Computed values

We ran spin-polarised G0W0@HSE06 (with PBEsol+U's spin-orbit coupling added) on VMg₄O₅ (R-3m) (start: HSE06) and found that its Eg (HSE06+G0W0+SOC) is 4.03 eV, its conduction-band-edge exchange splitting ΔEex (G₀W₀/HSE06 + SOC) is 0.00 eV and its offset of the lowest unoccupied d level above the conduction band edge from HSE06-based G₀W₀ including spin-orbit coupling is 1.15 eV.

When Mg2MnF6 (P-31m) (start: HSE06) is calculated with spin-polarised G0W0@HSE06 (with r2SCAN+U's spin-orbit coupling added), the Eg (HSE06+G0W0+SOC) is 9.31 eV, the conduction-band-edge exchange splitting ΔEex (G₀W₀/HSE06 + SOC) is 0.00 eV and the offset of the lowest unoccupied d level above the conduction band edge from HSE06-based G₀W₀ including spin-orbit coupling is 2.37 eV.